Calculated properties

formula; method; density [g/cm³]; experiment
tetragonal Na3PS4; DFT-r2SCAN; 2.22; Na3PS4 (cubic, I-43m): density = 2.2 g/cm³ (approximate value)